1. Nb3VSe8 in No. 187: rVV10 bulk modulus 45 GPa